Ag3Pd in Pm-3m
functional: PET-MAD-S 1.6 (machine-learned potential)
volume: 17 Å³ per atom